## WSe2 (2H polytype, P63/mmc) containing 6.7×10²⁰ Sb atoms per cm³ on 2.08% of its Se lattice sites, bulk layered compound, periodic impurities in the neutral charge state, lattice vectors from r2SCAN+rVV10 before doping, SOC off
LAK on r²SCAN+rVV10 geometries results
remark: the same calculation in HSE06 missed its lab check; the sampled k-points may miss some valleys
hole optical effective mass (undoped host, same hole concentration, jellium background): 0.830 m_e
unscreened plasma energy E_p of the host crystal with the same hole density compensated by jellium instead of dopant ions: 1.06 eV